First-principles data

- BiFeCr2O8 (space group C2/m): r²SCAN+U chromium electric field gradient (Vzz) -5.41 ×10²¹ V/m², EFG asymmetry (Cr) 0.20, absolute value of eQV_zz/h at the chromium nucleus 19.6 MHz, highest nuclear quadrupole resonance frequency of chromium 9.87 MHz
- HfP2Sr (space group #166): HSE06 calculated Eg (with SOC) 0.00 eV
- O10Pu4Y (space group #87): r²SCAN+U number of electrons in occupied 4d states per Y atom 1.1, centroid of the occupied Y 4d PDOS (EF = 0) -3.56 eV, number of electrons in occupied 6d states per Pu atom 1.3, centroid of the occupied Pu 6d PDOS (EF = 0) -4.05 eV, number of electrons in occupied 5f states per Pu atom 4.7, centroid of the occupied Pu 5f PDOS (EF = 0) -1.78 eV
- ErRhSi (space group #62): r2SCAN bare intraband plasma frequency ħω_p 3.04 eV, smallest principal value of unscreened ħω_p 2.54 eV, lowest plasmon frequency 16.96 eV, solar-weighted absorptance of an optically thick sample 50 %, luminous transmittance T_lum for a 10 nm thin film 29 %, width of the hyperbolic frequency range 0.00 eV
- Ir5MgTa4 (space group #123): r2SCAN mean Bader atomic volume of magnesium 5.0 Å^3, mean Bader atomic volume of tantalum 12.6 Å^3, mean Bader atomic volume of iridium 20.4 Å^3
- Ge4Sn2Te7 (space group #166): r²SCAN+rVV10 imaginary part of the dielectric constant due to interband transitions at 3 eV 24, imaginary part of the dielectric constant due to interband transitions at 5 eV 4.7
- Ag2Mg3Sc2 (space group #12): r2SCAN mean Bader atomic volume of scandium 14.4 Å^3, mean Bader atomic volume of magnesium 15.7 Å^3, mean Bader atomic volume of silver 37.5 Å^3
- Au6CoZn12 (space group #166): r2SCAN absolute local spin moment on Co including SOC 1.30 μ_B
- Cu2(PO4)(OH) (space group P21/c): r²SCAN+U number of electrons in occupied 2p states per O atom 5.1, oxygen 2p band centre (filled states only, valence band top at zero) -3.48 eV
- Pa2Os2In (space group P4/mbm): r2SCAN width of the hyperbolic frequency range 0.00 eV, interband ε2 averaged over 800–2500 nm 61
- Cu3Pd4Pt2 (space group #12): r2SCAN R(450 nm) 59 %, R(550 nm) 64 %, R(633 nm) 67 %, R(650 nm) 67 %
- Cl5CuRbSb (space group #15): r²SCAN+rVV10 mean Bader atomic volume of rubidium 28.6 Å^3, mean Bader atomic volume of copper 15.1 Å^3, mean Bader atomic volume of antimony 19.0 Å^3, mean Bader atomic volume of chlorine 32.6 Å^3